According to transition-state theory on r2SCAN-D4//PBE0-D3(BJ) with Lindemann falloff, the gas-phase reaction CF2C(OH)CHC(CF3)OH → CF2CCHC(CF3)O + H2O (remark: the same calculation in ωB97M-V missed its lab check on main-group rates) has a log10 of the rate coefficient in s⁻¹ at 300 °C with N₂ as bath gas at 100 Pa of -1.7.
At the HSE06 on r2SCAN+rVV10 geometries level, wz-ZnO:Li,Al with 16.7% Li and 16.7% Al as percentages of all cation sites (zero external stress, single Zn₃₂Li₈Al₈O₄₈ SQS cell, lowest-lying free (unconstrained) switching path found, 48-f.u. cell) shows a theoretical energy gap (at the transition state) of 2.7 eV.